Computed values

We ran harmonic transition-state theory on r2SCAN+rVV10//rev-vdW-DF2 on the reaction Al(CH3)* → Al* + CH3* on Al/Rh-terminated RhAl(110) precovered with 5.9 Al(CH3) per nm² (1.01 nm² cell) (remark: the same calculation in rev-vdW-DF2 missed its lab check on clean surfaces' barriers; the barrier may be too high, as the path starts above the reactants' lowest state; the saddle has no imaginary mode on a rigid slab) and found that its log10 of the forward rate constant in s⁻¹ (200 °C) is -9.4, its log10 of the forward rate constant in s⁻¹ (300 °C) is -5.5 and its log10 of the forward rate constant in s⁻¹ (400 °C) is -2.8.

We ran rev-vdW-DF2 on the dissociation of adsorbed SiH2Cl2 into adsorbed SiH2Cl and Cl on CO-precovered Co/Si-terminated CoSi(100) (3.4 CO/nm²) (1.17 nm² cell) (remark: the barrier may be too high, as the path starts above the reactants' lowest state) and found that its Si-Cl distance in the transition state (breaking bond) is 2.63 Å, its magnitude of the transition state's imaginary frequency (rigid slab) is 74 cm-1, its net Bader charge on the adsorbate in the transition state is -0.36 e and its zero-point correction to the forward barrier is -0.02 eV.

We ran PBEsol (partly with r2SCAN force constants) + T-matrix and Boltzmann transport on substitutional Mn on the Al site in AlSb (space group F-43m) (charge -1, 5 unpaired electrons, no free-carrier scattering, 1e20 defects/cm³) (remark: the same calculation in r2SCAN missed its lab check on dopants that give free carriers; the defect's scattering is probably a little low; leaves out scattering by the defect's spin or reorientation) and found that its mean phonon-defect scattering rate (0.5 THz) is 0.073 ns⁻¹, its mean phonon-defect scattering rate (1 THz) is 2.4 ns⁻¹, its mean phonon-defect scattering rate (1.5 THz) is 70 ns⁻¹, its mean phonon-defect scattering rate (2 THz) is 46 ns⁻¹ and its mean phonon-defect scattering rate (3 THz) is 12 ns⁻¹.

We ran PBEsol ΔSCF on r2SCAN+rVV10 geometries on a C atom (in a molecule with no bond to the surface; bonded to 2 H, N and C; one of 3 alike) of intact adsorbed NEt3 on silicon (100) surface (2×1) whose dimers each carry one hydrogen atom and one OH group, with all the groups on the same side of the row (coverage 0.85 per nm²) (remark: the surface is metastable, as it has a lower form) and found that its core-level C 1s binding energy (from the vacuum level of the adsorbate-free surface, calibrated to one measured line) is 290.49 eV.

We ran r2SCAN on r2SCAN+rVV10 geometries on a surface O atom (bonded to H and 3 In; 0.9 Å below the adsorbate-free surface's top heavy atom) beside reacted hexafluoroacetylacetone (enol) (split into C5HF6O2 (on In) and H (on O)) on bixbyite-phase In2O3 (111) surface after fluorination (3.4 × 10¹⁴ bridging F atoms/cm²) (coverage 0.56 per nm²) (remark: other products may be lower) and found that its Bader charge of O (ground state) is -1.31 e and its Bader charge of O (with the core hole, counting its charge) is -0.86 e.

When substitutional Re on the Al site in α-Al2O3 (charge +1, spin 3/2, about C3 symmetry, nucleus: Al with 6 O at 1.84 to 1.99 Å, 3.56 Å from the atom with the most spin, mean of 3 alike) is calculated with DFT-HSE06 (remark: the isotropic part lacks core polarization), the isotropic ²⁷Al hyperfine coupling a is 4.48 MHz and the axial ²⁷Al hyperfine coupling b (A∥ = a + 2b) is 0.74 MHz.

When monolayer SnS in the SnS-type structure (at +1% biaxial strain, in a form that is relaxed from a start with the two planes slid opposite ways, and the metals close together between the chalcogens, on the polar form's lattice) is calculated with r2SCAN+rVV10 (remark: not checked against measurements), the energy relative to the polar form is 366.41 meV per 4-atom cell.

We ran optB88-vdW//rev-vdW-DF2 on the decomposition of adsorbed Rh(cyclo[C(CHCH3)CHCHCHCH])(1,3-cyclohexadiene) to adsorbed Rh(1,3-cyclohexadiene) and adsorbed cyclo[C(CHCH3)CHCHCHCH] on the (100) surface of rhodium (chd: 1,3-cyclohexadiene) (remark: the same calculation in rev-vdW-DF2 missed its lab check; a bond is so stretched that an adsorbate may be little more than its pieces; an adsorbate's ring lies on the surface, and has nearly left its metal; the barrier may be far too high, as the path may not begin at the reactant's lowest pose; the path may not begin at the reactant's pose; DFT didn't follow the whole path) and found that its activation barrier from the adsorbed reactant is 0.43 eV.

When the oxidation of the In–P bond in the InP cluster model In(OH)2(H2O)-PH2 by H2O2 in aqueous solution (2 further explicit waters, etchant at 1 mol/L, multistep oxidation) is calculated with ωB97M-V/SMD//B3LYP-D4 (remark: this method missed its lab check; no saddle was found, so a constrained structure stands in for it; includes the metal's uptake of water; the metal may hold too few waters), the Gibbs energy of the second transition state relative to the separated reactants (In-O forms, 25 °C) is -308.9 kJ/mol.

When an In atom (bonded to 5 O at 2.06 to 2.24 Å) in amorphous phase of In-Ga-Zn-O with 1:1:4 cation stoichiometry (defect-free, quenched sample 5) is calculated with r2SCAN with semicore states (remark: such values missed their lab check, which had only other elements; a learned potential made the glass), the quadrupole coupling C_Q of ¹¹⁵In is -208 MHz.

We ran r2SCAN on HSE06 geometries on substitutional Sn on the Ga site neighboring a vacancy on the Ga sublattice in monoclinic Ga2O3 (charge -1, spin 1/2, on the Ga site with 4 O at a mean 1.84 Å and the Ga site with 4 O at a mean 1.84 Å, about Cs symmetry, nucleus: Ga with 6 O at 1.93 to 2.11 Å, 1.99 Å from the atom with the most spin, mean of 2 alike) (remark: this charge is never the stable one) and found that its quadrupole coupling eQVzz/h of ⁶⁹Ga is 10.1 MHz and its net spin on the atom (in its Voronoi cell) is -0.008 electrons.

We ran DFT-HSE06 on substitutional Mg on the Si site in 4H-SiC (4H polytype, charge -1, spin 1/2, on the quasi-cubic site of Si, about Cs symmetry, nucleus: C with 4 Si at 1.87 to 1.90 Å, 6.4 Å from the atom with the most spin, mean of 2 alike) and found that its principal ¹³C hyperfine value (smallest in size) is -0.55 MHz, its principal ¹³C hyperfine value (middle in size) is -0.56 MHz, its principal ¹³C hyperfine value (largest in size) is 7.34 MHz and its core-polarization part of the isotropic ¹³C hyperfine coupling is -2.96 MHz.

When an O atom (neighbours Zn at 1.86 Å (which has 4 O), Zn at 1.91 Å (4 O), In at 2.05 Å (3 O); 5.09 Å from the defect) at an O vacancy holding one H (charge 0; as H on metal; the missing O was bonded to 1 Ga and 2 Zn; nearest metals Ga at 1.7 Å, Zn at 2.8 Å, Zn at 2.8 Å, In at 3.0 Å and In at 3.6 Å) in low-density a-InGaZnO4 (ρ = 4.75 g/cm³) is calculated with HSE06 on r2SCAN geometries (remark: not checked against measurements; a learned potential made the glass; this form is never the stable one in HSE06), the isotropic ¹⁷O hyperfine coupling is -59.3 MHz, the principal ¹⁷O hyperfine value (smallest in size) is -47.9 MHz, the principal ¹⁷O hyperfine value (middle in size) is -48.4 MHz and the principal ¹⁷O hyperfine value (largest in size) is -81.7 MHz.

We ran optB88-vdW//rev-vdW-DF2 on atomic fluorine adsorbed on Al-terminated Ni2Al3(10-11) (remark: the same calculation in rev-vdW-DF2 missed its lab check) and found that its adsorption energy (negative if bound) is -6.01 eV and its formation energy (against HF(g) and H2(g)) is -2.21 eV.

When the elementary step Al(CH3)2Cl* → Al(CH3)2* + Cl* on the Al termination of RuAl(100) at 13.0 nm⁻² F precoverage (1.07 nm² cell) is calculated with r2SCAN+rVV10//rev-vdW-DF2 (remark: the same calculation in rev-vdW-DF2 missed its lab check on clean surfaces' barriers; the layer rearranges into a higher form than its reference, and a lower one may exist; it binds differently on the clean surface), the energy of the transition state less that on the clean surface, both relative to the gas is -0.01 eV.

We ran DFT-r2SCAN on diffusion of the S_O-V_O complex in hexagonal GeO2 (path: the lowest for long-range travel along one line, charge +2) (remark: a rival form or path lies close; depends on the cell's size; not checked against measurements) and found that its lowest principal value of the saddle's elastic dipole less the ground state's orientation average (positive if it expands the crystal) is -17.9 eV, its middle principal value of the saddle's elastic dipole less the ground state's orientation average (positive if it expands the crystal) is 0.5 eV and its highest principal value of the saddle's elastic dipole less the ground state's orientation average (positive if it expands the crystal) is 6.7 eV.